First-principles data

## ordered In0.5Ga0.5Se (No. 160)
r2SCAN results
remark: without LO-TO splitting
ω_max(Γ): 207 cm-1

## Rb3TeF (No. 221)
r2SCAN results
remark: without LO-TO splitting
ω_max(Γ): 189 cm-1

## potassium lithium telluride KLiTe (No. 194)
rev-vdW-DF2 results
remark: without LO-TO splitting
ω_max(Γ): 341 cm-1

## LiLa2AuO2Se2 (P-4m2), +2.4% biaxial strain in the (001) plane, other dimensions held
PBEsol results
remark: without LO-TO splitting
ω_max(Γ): 412 cm-1

## ordered Ba0.5Sr0.5Mg (No. 123)
r2SCAN results
remark: without LO-TO splitting
ω_max(Γ): 163 cm-1

## Sr2CoIrIn4 (Amm2)
r2SCAN results
remark: without LO-TO splitting
ω_max(Γ): 175 cm-1

## platinum gallium silicide PtGaSi (No. 129)
PBEsol results
remark: without LO-TO splitting
ω_max(Γ): 319 cm-1

## titanium chloride TiCl2 (No. 160)
rVV10 results
remark: without LO-TO splitting
ω_max(Γ): 378 cm-1

## intermetallic Ru3AlNi2 (No. 156)
HSE06 results
remark: without LO-TO splitting
ω_max(Γ): 380 cm-1

## PdFeOTe (P4/nmm), -0.5% uniaxial strain along [110]
PBEsol results
remark: without LO-TO splitting
ω_max(Γ): 569 cm-1

## cadmium mercury zinc selenide CdHgZn2Se4 (No. 156)
r2SCAN results
remark: without LO-TO splitting
ω_max(Γ): 226 cm-1

## Ir3Zn (P4/mmm)
PBEsol results
remark: without LO-TO splitting
ω_max(Γ): 214 cm-1